First-principles data

Crystal  System  Method  Remark  avg. bond length (stretching bonds) [Å]  Axial component of the bond's Cartesian interatomic force constant [eV/Å²]
α-cristobalite SiO2(101) slab bearing 4.9 single silanols (≡Si-OH) per square nanometer of surface  band of the Hf-O stretch of OH bonded to Hf (mixed with the antisymmetric Hf-O stretch of O bonded to two Hf; one mode per cell) at the reacting site after the step Hf-O-H* + HfCl4 → Hf-O-HfCl3* + HCl (earlier: HfCl4 binds at O-H and loses Cl as HCl, then H2O replaces the grafted group's Cl with OH, releasing HCl (three times)), 1.6 nm² supercell  r2SCAN+rVV10  the product may have lower forms  1.959  20.3